DFT results

Formula  Symmetry  Theory  Minimum optical phonon frequency ω_min at the Γ point (imaginary modes negative) [cm⁻¹]
BaPbHf2O6  P4/mmm  PBEsol  -82.75